Calculated properties

[PBEsol ΔSCF on r2SCAN+rVV10 geometries] amorphous HfO2 bearing 6.7 OH groups per square nanometer, C atom (in a molecule with no bond to the surface; bonded to H, C and S; one of 2 alike) of intact adsorbed thiophene, adsorbate coverage of 0.84 per nm² (remark: its lab check passed, but had no case like this; one small patch, and a learned potential made the glass): C 1s core ionization energy (relative to the vacuum level of the surface with no adsorbate, calibrated using one experimental peak) = 289.62 eV
[HSE06 ΔSCF on r2SCAN+rVV10 geometries] (101) face of alpha-cristobalite SiO2 carrying 4.9 hydroxyls per square nanometre as single silanols, C atom (in C6H17HfN2S; bonded to 2 H, N and C; one of 2 alike) of the adsorbed product of the step O-Hf(NEtMe)3* + H2S → O-Hf(NEtMe)2(SH)* + HNEtMe (earlier: Hf(NEtMe)4 binds at O-H and loses NEtMe as HNEtMe), adsorbate coverage of 0.61 per nm² (remark: its lab check passed, but had no case like this; the product may have lower forms): C 1s core ionization energy (relative to the vacuum level of the surface with no adsorbate, calibrated using one experimental peak) = 290.59 eV
[r2SCAN ΔSCF on r2SCAN+rVV10 geometries] hydroxylated α-Al2O3 (0001) facet with bridge-bonded OH at a surface concentration of 15.3/nm², C atom (in a molecule with no bond to the surface; bonded to 3 H and C; one of 2 alike) of intact adsorbed Ru(EtCp)2, adsorbate coverage of 0.73 per nm² (remark: its lab check passed, but had no case like this): C 1s core ionization energy (relative to the vacuum level of the surface with no adsorbate, calibrated using one experimental peak) = 289.31 eV
[PBEsol ΔSCF on r2SCAN+rVV10 geometries] bare β-Si3N4 (0001) surface, C atom (in C4H10AlO; bonded to 3 H and Al) of the adsorbed product of the step AlMe2(OiPr) → AlMe(OiPr)* + Me*, adsorbate coverage of 0.67 per nm² (remark: its lab check passed, but had no case like this; the surface is metastable, as it has a lower form; the product may have lower forms): C 1s core ionization energy (relative to the vacuum level of the surface with no adsorbate, calibrated using one experimental peak) = 288.98 eV
[PBEsol ΔSCF on r2SCAN+rVV10 geometries] hydroxyl-covered monoclinic ZrO2(-111) with a bridging OH density of 4.5 × 10¹⁴ cm⁻², C atom (in C7H10NZr; bonded to 3 H and N) of the adsorbed product of the step O-Zr(C5H5)(NMe2)2* → O-Zr(C5H5)(NMeCH2)* + HNMe2 (earlier: ZrCp(NMe2)3 binds at O-H and loses NMe2 as HNMe2), adsorbate coverage of 0.75 per nm² (remark: its lab check passed, but had no case like this; the product may have lower forms): C 1s core ionization energy (relative to the vacuum level of the surface with no adsorbate, calibrated using one experimental peak) = 290.04 eV